When tetragonal MnNb₈O₇ (P4/mmm) is calculated with r2SCAN meta-GGA, the net magnetic moment μ is 0.0 μ_B/atom.